formula	system	theory	remark	Ni-centred 4s character of the orbital holding the additional electron in the structurally relaxed anion [%]	fraction of the relaxed anion's excess-electron orbital outside the occupied free-atom shells [%]	RMS orbital radius of the additional electron in the relaxed negative ion [angstrom]
gaseous Ni(MeCp)	name: (methylcyclopentadienyl)nickel	ωB97M-V//ωB97X-D3(BJ)	a ground state's spin is unsure	74	23	2.4